Computed values

Within MS0, a neutral Si vacancy (site 6 of 7) in SnGe2Si7 (space group P1) (30-atom cell, from the pure elements) (remark: doubtful: it includes the strain energy of another functional's geometry) is found to have an energy of formation of 2.68 eV.
Within r2SCAN meta-GGA, a neutral Va_Cl center (next to 3 Cd) in a sheet of Cd2MgCl6 (27-atom supercell, elemental reference states) is found to have an energy of formation of 3.70 eV.
Within HSE06 hybrid DFT, a neutral In_i center in orthorhombic Al5InP6 (space group C222, orthorhombic) (24-atom supercell, elemental reference states) (remark: doubtful: it includes the strain energy of another functional's geometry) is found to have an energy of formation of 4.85 eV.
A neutral Va_P center in monoclinic TiCaP2O8 (space group C2/m, monoclinic) (36-atom supercell, elemental reference states) was studied in DFT (PBEsol), where its energy of formation equals 10.41 eV.
A neutral Va_Sc center (10-fold site) in rhombohedral InIr2Sc4 (space group R-3m, rhombohedral) (49-atom supercell, elemental reference states) was studied in r2SCAN meta-GGA, where its energy of formation equals 2.17 eV.
Within r2SCAN meta-GGA, a neutral H_i center in tetragonal GaPd14Mn (space group P4/mmm, tetragonal) (32-atom supercell, elemental reference states) is found to have an energy of formation of -0.10 eV.
Within HSE06 hybrid DFT, a neutral Al_i center in trigonal Al5Ag (space group P3m1, trigonal) (supercell size: 48 atoms, chemical potential limit: Al-rich) (remark: doubtful: it includes the strain energy of another functional's geometry) is found to have an energy of formation of 2.54 eV.
Within DFT (PBEsol), a neutral Ag_Bi center in triclinic Bi2Ag9Y (space group P-1, triclinic) (36-atom supercell, elemental reference states) is found to have an energy of formation of 0.40 eV.
A neutral Va_W center in tetragonal PtCo2W (space group I-4m2, tetragonal) (36-atom supercell, elemental reference states) was studied in MACE-MPA-0 (machine-learned potential), where its energy of formation equals 2.27 eV.
Within PBEsol+D3(BJ)-ATM, a neutral Va_Np center in cubic NpS (space group Fm-3m, cubic) (supercell size: 32 atoms, chemical potential limit: S-rich) (remark: doubtful: it includes the strain energy of another functional's geometry) is found to have an energy of formation of -0.68 eV.
A neutral Mg_Ag center (8-fold site) in triclinic Ag3Sc3Mg2 (space group P-1, triclinic) (32-atom supercell, elemental reference states) was studied in PET-OMat-S (machine-learned potential), where its energy of formation equals 0.54 eV.
A neutral Va_Ir center in tetragonal GaIr2Sr2Si (space group P4mm, tetragonal) (24-atom supercell, elemental reference states) was studied in HSE06 hybrid DFT (remark: doubtful: it includes the strain energy of another functional's geometry), where its energy of formation equals 2.09 eV.
A neutral Au_Mg center in rhombohedral Zn2Au4ScMg (space group R-3m, rhombohedral) (32-atom supercell, elemental reference states) was studied in DFT (PBEsol), where its energy of formation equals 1.43 eV.
A neutral Ge_Te center (site 4 of 4) in monoclinic Sn2Ge3SeTe4 (space group Cm, monoclinic) (30-atom supercell, elemental reference states) was studied in rVV10 (remark: doubtful), where its energy of formation equals 1.63 eV.
Within r2SCAN+rVV10, a neutral F vacancy (site 4 of 4) in TlCdZrF7 (space group Cmcm) (40-atom cell, from the pure elements) (remark: doubtful: it includes the strain energy of another functional's geometry) is found to have an energy of formation of 5.74 eV.
Within HSE06 hybrid DFT, a neutral O_i center in rhombohedral Ge4SSeTe2 (space group R3m, rhombohedral) (32-atom supercell, elemental reference states) (remark: doubtful: it includes the strain energy of another functional's geometry) is found to have an energy of formation of -0.35 eV.
A neutral Ni_Pd center in cubic GaNiPdSc (space group F-43m, cubic) (32-atom supercell, elemental reference states) was studied in r2SCAN meta-GGA, where its energy of formation equals 0.57 eV.
Within DFT (PBEsol), a neutral Cu_As center (site 1 of 3) in tetragonal CuPt3Ca2As4 (space group P-4m2, tetragonal) (30-atom supercell, elemental reference states) is found to have an energy of formation of 0.73 eV.
Within TPSS, a neutral Va_S center in cubic SnPdS (space group P213, cubic) (24-atom supercell, elemental reference states) is found to have an energy of formation of 2.01 eV.
A neutral Ti vacancy in TiPt3S8 (space group P-3m1) (48-atom cell, from the pure elements) was studied in MS0 (remark: doubtful: it includes the strain energy of another functional's geometry), where its energy of formation equals 8.13 eV.
Within r2SCAN+SOC, a neutral Al_Au center in tetragonal AlAgAu2 (space group P4/mmm, tetragonal) (32-atom supercell, elemental reference states) is found to have an energy of formation of 0.44 eV.
Within r2SCAN+D3(BJ), a neutral Va_S center in monoclinic AuAgS (space group P21/m, monoclinic) (36-atom supercell, elemental reference states) (remark: doubtful: it includes the strain energy of another functional's geometry) is found to have an energy of formation of 2.51 eV.
Within DFT (PBEsol), a neutral Va_Ni center in cubic Ni4PdTi (space group F-43m, cubic) (24-atom supercell, elemental reference states) is found to have an energy of formation of 1.59 eV.
Within r2SCAN+rVV10, a neutral Hf_Ti center (site 1 of 3) in tetragonal Pd2Ti3Hf (space group P4mm, tetragonal) (24-atom supercell, elemental reference states) is found to have an energy of formation of 0.06 eV.